* F<sub>6</sub>HgLiRb<sub>2</sub> in Fm-3m: LDA Poisson's ratio (Voigt–Reuss–Hill average) 0.303, longitudinal sound speed in the polycrystalline material 4.140 km s⁻¹, v$_t$ (polycrystal) 2.200 km s⁻¹, elastic Debye temperature θ$_D$ 302.9 K